orthorhombic GeSe(100) with an orthorhombic AlTaO$_4$(001) overlayer; r2SCAN+rVV10; work of separation 0.351 J/m^2; shortest interfacial contact distance 2.79 Å; interfacial dipole -0.0669 eV
rhombohedral Sb$_2$TeSe$_2$(0001) with a cubic TiN(100) overlayer; r2SCAN+rVV10; shortest interfacial contact distance 3.14 Å; interfacial dipole -1.17 eV